{"compound": "clean Mo(110) vs. a-Si₃N₄ bearing 4.3 NH₂/nm² and 4.3 NH/nm²", "system": "initial uptake of MoCl5 after the inhibitor pyridine (100 Pa; a full layer wherever it stays), 10 Pa precursor partial pressure", "method": "transition-state theory on rev-vdW-DF2//r²SCAN+rVV10 (no better than guessing on published processes)", "remark": "this method missed its lab check on sticking probabilities; first steps on ideal surfaces, not a film's selectivity; one patch of a glass that a learned potential made; the limits are for a further step that takes 1 s or no time; the slab has a lower form; this approach missed its lab check on selectivity; uptake on Mo(110) may be too high; uptake on Si3N4 may be too high", "log10 uptake-rate ratio, Mo(110) over Si₃N₄, at 400 °C (lower bound)": -6.0, "log10 uptake-rate ratio, Mo(110) over Si₃N₄, at 550 °C (lower bound)": -8.3, "upper bound of log_10(r_Mo(110)/r_Si₃N₄), r = uptake rate, at 400 °C": 0.5, "upper bound of log_10(r_Mo(110)/r_Si₃N₄), r = uptake rate, at 550 °C": 1.4}